| formula | symmetry | case | method | remark | result |
|---|---|---|---|---|---|
| CdZn5Mg2O8 | No. 1 | - | r2SCAN | - | mean interatomic distance between cadmium and its 4 nearest neighbouring atoms 2.174 angstrom |
| BeZnO2 | P3m1 | (11-20) surface, 8.9 Å film | PW91 | doubtful: it includes the strain energy of another functional's geometry | surface energy 0.76 J m-2 |
| ZnCd2S2Se(100) slab | No. 119 | 8.1 Å thick film | PBE0@PBE | - | conduction band minimum below the vacuum level 3.54 eV |
| CdInGaO4 | R3m | - | MACE-MPA-0 (machine-learned potential) | - | cell volume per atom 13.3 Å³ per atom |
| Pb3S2Se | No. 12 | - | PET-MAD-S 1.6 (machine-learned potential) | - | cell volume per atom 27.7 Å³ per atom |
| monoclinic hafnium dioxide | No. 14 | neutral vacant O site (Va_{O}) (3-fold site), hafnium-rich, 24 atoms/cell | PBE | - | energy of formation 1.13 eV |
| D0a Ni3Nb | - | substitutional Mo on the Nb site (Mo_{Nb}), on 1 of 8 sublattice sites | MACE-MPA-0 (machine-learned potential) | - | substitutional energy 0.82 eV |
| CoFe2Mn(110) slab | No. 99 | 3.9 Å thick film | PBEsol | - | magnetic moment 2.64 μ_B/atom |